Calculated properties

With ωB97M-V//ωB97X-D3(BJ), we obtain for gaseous V(O)Et2 (name: diethyloxovanadium) (remark: not checked against measurements) an adiabatic EA (anion rearranges during geometry optimization) of 1.25 eV.

With PBE0-D3(BJ)//ωB97X-D3(BJ), we obtain for gaseous Zn(allyl)2 (name: bis(allyl)zinc) (remark: not checked against measurements) an adiabatic electron affinity of 0.14 eV and a vertical detachment energy of the anion of 0.83 eV.

Calculations on gaseous CoCp(C4H6) (name: (butadiene)(cyclopentadienyl)cobalt) with B2GP-PLYP-D3(BJ)//ωB97X-D3(BJ) (remark: not checked against measurements; the double hybrid and the other functionals disagree; a ground state's spin is unsure; spin-contaminated) yield an adiabatic EA (anion rearranges during geometry optimization) of -0.78 eV.

Calculations on gaseous TiCl3(O2CH) (name: trichloro(formato)titanium) with ωB97M-V//ωB97X-D3(BJ) (remark: not checked against measurements; unsure, as CCSD(T) disagrees) yield an adiabatic electron affinity of 3.07 eV and a vertical detachment energy of the anion of 3.54 eV.

Calculations on gaseous CoF(CO)3 (name: tricarbonylfluorocobalt) with ωB97M-V//ωB97X-D3(BJ) (remark: not checked against measurements; unsure, as CCSD(T) disagrees; a ground state's spin is unsure) yield an adiabatic electron affinity of 1.37 eV.

Calculations on gaseous AlF3(PMe3) (name: trifluoro(trimethylphosphine)aluminium) with CCSD(T)//ωB97X-D3(BJ) (remark: not checked against measurements; the ion is at best metastable; a dipole-bound anion wouldn't show in this basis) yield an adiabatic EA (anion relaxes to weakly associated fragments) of -0.26 eV.

With CCSD(T)//ωB97X-D3(BJ), we obtain for gaseous ZnEt2(AsH3) (name: (arsine)diethylzinc) (remark: not checked against measurements; the ion is at best metastable) an adiabatic electron affinity of -0.30 eV and a vertical detachment energy of the anion of 1.05 eV.

Calculations on gaseous ScEt(OH) (name: ethyl(hydroxo)scandium) with ωB97M-V//ωB97X-D3(BJ) (remark: not checked against measurements) yield an adiabatic electron affinity of 0.71 eV.

With ωB97M-V//ωB97X-D3(BJ), we obtain for gaseous WCl4(thf) (name: tetrachloro(tetrahydrofuran)tungsten) (remark: not checked against measurements) an adiabatic electron affinity of 2.00 eV.

Calculations on gaseous HfCl2(NH3) (name: amminedichlorohafnium) with B2GP-PLYP-D3(BJ)//ωB97X-D3(BJ) (remark: not checked against measurements) yield an adiabatic EA (anion relaxes to weakly associated fragments) of 0.70 eV and a vertical detachment energy (VDE) of the anion as a loosely bound fragment complex of 1.64 eV.

With ωB97M-V//ωB97X-D3(BJ), we obtain for gaseous NbF4(NHMe2) (name: (dimethylamine)tetrafluoroniobium) (remark: not checked against measurements; a ground state's spin is unsure) an adiabatic electron affinity of 0.59 eV.

With ωB97M-V//ωB97X-D3(BJ), we obtain for gaseous Sb(SiMe3)Cl (name: chloro(trimethylsilyl)antimony) (remark: not checked against measurements) an adiabatic electron affinity of 1.78 eV.